At the DFT-HSE06 level, the N–Si complex (N_O–Si_Al) in alpha-Al2O3 (remark: N_O–Si_Al(+4) may not be converged) shows a pairing energy for N_O[3+] + Si_Al[1+] → (N_O–Si_Al)[4+] (isolated defects minus complex) of -1.03 eV. According to DFT-HSE06, an interstitial H atom in LiN3 (space group C2/m) has a charge-state transition level (1+/0) referenced to the VBM of 2.17 eV, a charge-state transition level (1+/0) under the CBM of 2.85 eV, a charge-state transition level (0/1-) referenced to the VBM of 3.03 eV and a charge-state transition level (0/1-) under the CBM of 1.99 eV. At the DD-RSH-CAM level, a Sb-on-Ge antisite defect in AgGeSbO5 (space group C2/c) shows a charge-state transition level (1+/1-) referenced to the VBM of 3.40 eV and a charge-state transition level (1+/1-) under the CBM of 0.34 eV. According to DFT-r2SCAN, the (100) surface of MnSiN2 (space group Pna21) (ending in N over MnSi) has a m_loc of the uppermost Mn sites of 3.67 Bohr magnetons. According to r2SCAN with HSE06 band edges, a N-for-O substitution in UO2Cl2 (space group Pnma) (site 4c at 0.33 0.25 0.29) (remark: further charges may be stable) has a photoluminescence linewidth at room temperature for recombination of a conduction-band electron with the defect in charge state 0 of 0.39 eV. At the r2SCAN+rVV10 level, the YMgScSe4 (001) surface (space group Imma) (terminated by a half-occupied layer of Mg over Sc2Se4, from the bulk band edges) shows a VBM depth below vacuum of 6.06 eV. At the DFT-r2SCAN level, the (0001) surface of Hf2NbC3 (space group P-3m1) (ending in half a plane of Nb over C) shows a directionally averaged tensile surface stress of -2.0 N/m. According to DFT-r2SCAN, the Ca5Pt2 (100) surface (space group C2/c) (terminated by Ca over Pt) has a directionally averaged tensile surface stress of 0.8 N/m. According to DFT-r2SCAN, the SrCa2Zn4 (101) surface (space group Immm) (terminated by a half-occupied layer of Sr over Ca) has a surface formation energy of 0.72 J/m². At the DFT-r2SCAN level, the SrZn2P2 (10-12) surface (space group P-3m1) (terminated by P over Zn) shows a surface formation energy of 0.70 J/m². At the r2SCAN with HSE06 band edges level, Li on Ca's site in CaMg3(CO3)4 (space group R32) (in the growth that favours it most) (remark: further charges may be stable) shows a formation energy for EF in the middle of the band gap of -0.55 eV. At the DFT-r2SCAN level, the defect chalcopyrite HgAl2S4 (001) surface (terminated by a half-occupied layer of Al over 2 S) shows a γ_avg of 0.65 J/m², an occupied surface-state level above the bulk VBM of 1.10 eV and an average tensile surface stress (τ11 + τ22)/2 of -0.5 N/m. According to DFT-r2SCAN, a configurationally random alloy of Ta0.75Hf0.25Al3 (space group I4/mmm) has an energy of mixing of 3.6 meV/atom, an alloy interaction parameter of 0.077 eV per shared site, a density ρ of 6.79 g/cm³ and a deviation from Vegard's law, (V − V_Vegard)/V_Vegard of -0.1 %. According to r2SCAN+rVV10 with HSE06 band edges, Te on Sb's site in Na2AuSb (space group Cmcm) (remark: further charges may be stable) has a charge-state transition level (1+/0) referenced to the VBM of 0.66 eV and a charge-state transition level (1+/0) under the CBM of 0.01 eV. At the DFT-HSE06 level, a Se-site vacancy in Ga5P3Se3 (space group Pmm2) (site 1b at 0 0.5 0.26) shows a charge-state transition level (2+/0) referenced to the VBM of 0.02 eV, a charge-state transition level (2+/0) under the CBM of 1.57 eV, a charge-state transition level (0/1-) referenced to the VBM of 1.08 eV, a charge-state transition level (0/1-) under the CBM of 0.51 eV, a charge-state transition level (1-/2-) referenced to the VBM of 1.48 eV and a charge-state transition level (1-/2-) under the CBM of 0.11 eV. According to r2SCAN with HSE06 band edges, the S self-interstitial in Na3AsS3 (space group P213) (in the growth that favours it most) (remark: further charges may be stable) has an E_form at the VBM (q = +2) of 0.02 eV, an E_form at the VBM (q = +1) of 0.38 eV, an E_form at the VBM (q = 0) of 0.90 eV and an E_form at the VBM (q = -2) of 6.23 eV. According to r2SCAN with HSE06 band edges, an Ag-on-Ta antisite defect in AgTaO3 (space group R-3c) (in equilibrium with the phases into which the crystal would decompose) (remark: further charges may be stable) has an E_form at the VBM (q = -4) of 8.71 eV. According to r2SCAN+rVV10, Ir(SH)S (space group R3m) has a calculated monolayer energy gap of 2.08 eV and a calculated smallest direct gap of the isolated layer of 2.14 eV. According to DFT-r2SCAN, the HfCuSiAs (100) surface (space group P4/nmm) (terminated by HfCuSiAs over HfCuSiAs) has a directionally averaged tensile surface stress of 1.5 N/m. According to DFT-HSE06, the Ge4SeS3 (001) surface (space group P-1) (terminated by 2 Ge over SeS, from the bulk band edges) has a VBM depth below vacuum of 5.07 eV. According to DFT-r2SCAN, the Sc2PdCu (001) surface (space group P4/mmm) (terminated by Pd over Sc) has an electron work function of 4.34 eV. At the DFT-r2SCAN level, the Nb2FeB2 (201) surface (space group P4/mbm) (terminated by B over Nb) shows a surface formation energy of 3.01 J/m². At the DFT-HSE06 level, the CuMoO4-III (001) surface (space group P-1) (terminated by O over O and Mo, from the bulk band edges) shows an electron affinity of 6.31 eV. At the r2SCAN with HSE06 band edges level, Tm on Rb's site in RbTmO2 (space group R-3m) (in the growth that favours it most) (remark: further charges may be stable) shows a formation energy for EF in the middle of the band gap of 1.52 eV.